When Zn2Ag2La(100) surface (space group I4/mmm, tetragonal) (film 4.3 angstroms in thickness) is calculated with DFT-r2SCAN, the DOS within ~0.2 eV of EF is 0.844 states/eV per atom. We ran HSE12s+SOC on the (001) surface of ScPtAl (space group Pnma) (3.8 Å film) and found that its DOS within ~0.2 eV of EF is 0.458 states/eV per atom. We ran r²SCAN+SOC on PdBi2(110) surface (space group Fm-3m, cubic) (film 7.2 angstroms in thickness) and found that its DOS within ~0.2 eV of EF is 0.382 states/eV per atom. We ran DFT (LDA) on RhIn2 (space group Fm-3m) and found that its DOS within ~0.2 eV of EF is 0.534 states/eV per atom and its Fermi velocity averaged over the Fermi surface is 8.144 10⁵ m/s. When Ti3AsSe3(0001) surface (space group P63/m, hexagonal) (film 7.0 angstroms in thickness) is calculated with DFT-PBEsol, the DOS within ~0.2 eV of EF is 1.113 states/eV per atom. We ran DFT-r2SCAN on Zn2AuLaSi(100) surface (space group Imm2, orthorhombic) (film 12.7 angstroms in thickness) and found that its DOS within ~0.2 eV of EF is 0.447 states/eV per atom. When the (010) surface of Sc2RhGeSi (space group C2/m) (8.0 Å film) is calculated with DFT-r2SCAN, the DOS within ~0.2 eV of EF is 0.787 states/eV per atom. When InAgZr2(110) surface (space group P4/mmm, tetragonal) (film 6.6 angstroms in thickness) is calculated with DFT-HSE06, the DOS within ~0.2 eV of EF is 0.661 states/eV per atom. We ran DFT-r2SCAN on the (100) surface of HfRuNiSi2 (space group I-4m2) (3.8 Å film) and found that its DOS within ~0.2 eV of EF is 0.425 states/eV per atom. We ran optB86b-vdW on Sn3AuBa(100) surface (space group I4mm, tetragonal) (film 10.0 angstroms in thickness) (remark: doubtful) and found that its DOS within ~0.2 eV of EF is 0.309 states/eV per atom. We ran DFT-HSE06 on Ga2PdPtZr2(11-20) surface (space group P-6m2, hexagonal) (film 6.7 angstroms in thickness) and found that its DOS within ~0.2 eV of EF is 0.617 states/eV per atom. When Mo3W2V3(010) surface (space group Immm, orthorhombic) (film 10.9 angstroms in thickness) is calculated with DFT-HSE06, the DOS within ~0.2 eV of EF is 0.532 states/eV per atom. We ran r²SCAN+SOC on the (010) surface of Zr2Mo3Si4 (space group P21/c) (13.4 Å film) and found that its DOS within ~0.2 eV of EF is 0.553 states/eV per atom. We ran DFT-r2SCAN on Ag3Au4Pd (space group I4/mmm, tetragonal) and found that its DOS within ~0.2 eV of EF is 0.298 states/eV per atom. When the (100) surface of HfCuGe2 (space group P4/nmm) (3.8 Å film) is calculated with vdW-DF3-opt1, the DOS within ~0.2 eV of EF is 0.465 states/eV per atom. We ran DFT-r2SCAN on ZnTi2N(001) surface (space group Cmcm, orthorhombic) (film 4.1 angstroms in thickness) and found that its DOS within ~0.2 eV of EF is 0.682 states/eV per atom. We ran DFT-r2SCAN on the (100) surface of NbRhNi (space group Amm2) (17.3 Å film) and found that its DOS within ~0.2 eV of EF is 0.638 states/eV per atom. When Al4NiPtIr2(110) surface (space group P4mm, tetragonal) (film 4.2 angstroms in thickness) is calculated with DFT-PBEsol, the DOS within ~0.2 eV of EF is 0.607 states/eV per atom. We ran rev-vdW-DF2 on a (101) slab of AuPt4 (approximately 10 Å thick, {531} in cubic notation) and found that its DOS within ~0.2 eV of EF is 1.580 states/eV per atom. When AgPd4O8(110) surface (space group C2/m, monoclinic) (film 15.6 angstroms in thickness) is calculated with AM05, the DOS within ~0.2 eV of EF is 0.490 states/eV per atom. When the (110) surface of FePd2Zn (space group P4/mmm) (3.9 Å film) is calculated with WC, the DOS within ~0.2 eV of EF is 0.812 states/eV per atom, the DOS spin polarization near EF is -62.62 % and the largest local spin magnetic moment μ_spin is 3.182 μ_B. We ran r²SCAN-L on D019 WIr3 (space group P63/mmc) (remark: doubtful) and found that its DOS within ~0.2 eV of EF is 0.541 states/eV per atom. When AgPd5Ca6(010) surface (space group Cmmm, orthorhombic) (film 7.4 angstroms in thickness) is calculated with DFT-r2SCAN (remark: doubtful), the DOS within ~0.2 eV of EF is 0.311 states/eV per atom. When a (10-10) slab of In2La6Sb (≈8-Å-thick layer with the outermost In substituted by Al, indices in the ordered crystal's lattice basis) is calculated with DFT-HSE06, the DOS within ~0.2 eV of EF is 1.237 states/eV per atom.